First-principles data

| crystal | space group | functional | result |
|---|---|---|---|
| BaSm2S4 | Pnma | r2SCAN+rVV10 | Vzz at the Ba nucleus -2.56 ×10²¹ V/m²; asymmetry parameter of the electric field gradient at Ba 0.52; absolute value of the nuclear quadrupole coupling constant of barium 14.6 MHz; frequency of the uppermost Ba NQR line 7.62 MHz |
| Ti3V2P3 | P63/mcm | r²SCAN | Vzz at the Ti nucleus -2.38 ×10²¹ V/m²; asymmetry parameter of the electric field gradient at Ti 0.43; absolute value of the nuclear quadrupole coupling constant of titanium 14.2 MHz; frequency of the uppermost Ti NQR line 2.99 MHz; Vzz at the V nucleus -2.11 ×10²¹ V/m²; asymmetry parameter of the electric field gradient at V 0.00 |
| Ca5Zn | P4/mmm | r²SCAN | Vzz at the Zn nucleus 0.25 ×10²¹ V/m²; asymmetry parameter of the electric field gradient at Zn 0.00; absolute value of the nuclear quadrupole coupling constant of zinc 0.745 MHz; frequency of the uppermost Zn NQR line 0.224 MHz |
| BaCa2(AsO4)2 | R-3 | r²SCAN | Vzz at the Ba nucleus -17.4 ×10²¹ V/m²; asymmetry parameter of the electric field gradient at Ba 0.00; absolute value of the nuclear quadrupole coupling constant of barium 99.2 MHz; frequency of the uppermost Ba NQR line 49.6 MHz; Vzz at the Ca nucleus 0.46 ×10²¹ V/m²; asymmetry parameter of the electric field gradient at Ca 0.00 |
| Co3C | Pnma | r²SCAN | Vzz at the C nucleus 0.91 ×10²¹ V/m²; asymmetry parameter of the electric field gradient at C 0.78 |
| Ga8Al | I4/mmm | r²SCAN | Vzz at the Al nucleus -1.23 ×10²¹ V/m²; asymmetry parameter of the electric field gradient at Al 0.00; absolute value of the nuclear quadrupole coupling constant of aluminum 4.37 MHz; frequency of the uppermost Al NQR line 1.31 MHz |
| TlLu(CO3)2 | C2/c | r²SCAN | Vzz at the C nucleus 2.88 ×10²¹ V/m²; asymmetry parameter of the electric field gradient at C 0.08 |
| RaAl2Sb2O7 | R32 | r²SCAN | Vzz at the Sb nucleus -34.5 ×10²¹ V/m²; asymmetry parameter of the electric field gradient at Sb 0.00; absolute value of the nuclear quadrupole coupling constant of antimony 452 MHz; frequency of the uppermost Sb NQR line 136 MHz |